We ran RPBE on rhombohedral Li2ClI(11-20) [R-3m, No. 166] (film thickness 6.0 Å) and found that its surface energy is 0.21 J m⁻².
When trigonal GaAlNP(11-20) [P3m1, No. 156] (film thickness 7.0 Å) is calculated with DFT-LDA (remark: doubtful: it includes the strain energy of another functional's geometry), the surface energy is 0.54 J m⁻².
When trigonal WMo2(10-10) [P-3m1, No. 164] (film thickness 11.5 Å) is calculated with PET-MAD-S 1.6 (machine-learned potential), the surface energy is 3.30 J m⁻².
We ran PW91 on monoclinic MgZnO2(0 1 0) [C2/m, No. 12] (film thickness 4.5 Å) (remark: doubtful: it includes the strain energy of another functional's geometry) and found that its surface energy is 2.15 J m⁻².
When cubic SrSi2(0 0 1) [P4132, No. 213] (film thickness 6.5 Å) is calculated with MACE-MPA-0+D3(BJ) (machine-learned potential), the surface energy is 0.98 J m⁻².
We ran MACE-MPA-0 (machine-learned potential) on the (11-20) surface of LuScO3 [P3m1] (5.1 Å film) and found that its surface energy is 1.47 J m⁻².
We ran GGA-PBEsol on cubic Co(0 0 1) [Fd-3m, No. 227] (film thickness 7.5 Å) and found that its surface energy is 2.79 J m⁻². Experiment gives Co (phase not stated) a mean surface energy of 1.95 J/m² (at melting point).
When rhombohedral Al2CS(11-20) [R3m, No. 160] (film thickness 6.8 Å) is calculated with DFT-LDA, the surface energy is 1.30 J m⁻².
We ran GGA-PBEsol on tetragonal KFe2As2(1 0 1) [I4/mmm, No. 139] (film thickness 3.6 Å) and found that its surface energy is 1.01 J m⁻².
We ran GGA-PBE on B1 InN(0 0 1) (film thickness 11.8 Å) and found that its surface energy is 0.74 J m⁻².
We ran GGA-PBE on orthorhombic PtSi(0 1 0) [Pnma, No. 62] (film thickness 7.3 Å) and found that its surface energy is 1.42 J m⁻².
When anatase HfO2(1 1 0) (film thickness 7.1 Å) is calculated with GGA-PBE, the surface energy is 1.74 J m⁻².
We ran GGA-PBEsol on trigonal HgZnSe2(11-20) [P3m1, No. 156] (film thickness 4.1 Å) and found that its surface energy is 0.19 J m⁻².
We ran DFT-LDA on rhombohedral Li2Si(11-20) [R-3m, No. 166] (film thickness 4.3 Å) (remark: doubtful: it includes the strain energy of another functional's geometry) and found that its surface energy is 0.69 J m⁻².
When the (001) surface of rock-salt TiN [Fm-3m] (14.7 Å film) is calculated with SevenNet-0 (machine-learned potential), the surface energy is 1.43 J m⁻².
When tetragonal CrCo2(1 0 1) [I4/mmm, No. 139] (film thickness 9.5 Å) is calculated with GGA-PBEsol (remark: doubtful), the surface energy is 3.34 J m⁻².
When orthorhombic AlB2N3(1 0 0) [Imm2, No. 44] (film thickness 5.5 Å) is calculated with GGA-PBE, the surface energy is 1.67 J m⁻².
We ran GGA-PBE on tetragonal Ti2CN(1 1 0) [P4/mmm, No. 123] (film thickness 4.3 Å) and found that its surface energy is 1.54 J m⁻².
When tetragonal KLaHf2O6(1 0 0) [I-42m, No. 121] (film thickness 8.5 Å) is calculated with r2SCAN+D3(BJ), the surface energy is 1.50 J m⁻².
When the (1 0 0) face of lautite (CuAsS) (film thickness 5.6 Å) is calculated with GGA-PBEsol, the surface energy is 0.49 J m⁻².
When B20 AlPt(0 0 1) (film thickness 7.3 Å) is calculated with PET-OMAD-S (machine-learned potential), the surface energy is 1.55 J m⁻².
We ran r2SCAN meta-GGA on trigonal GaAlSb2(11-20) [P3m1, No. 156] (film thickness 8.8 Å) (remark: doubtful: it includes the strain energy of another functional's geometry) and found that its surface energy is 0.53 J m⁻².
We ran GGA-PBE on orthorhombic HfTi4N5(0 0 1) [Immm, No. 71] (film thickness 15.3 Å) and found that its surface energy is 2.61 J m⁻².
When orthorhombic SrHfO3(1 0 0) [Pnma, No. 62] (film thickness 8.7 Å) is calculated with r2SCAN+D3(BJ)-ATM, the surface energy is 1.61 J m⁻².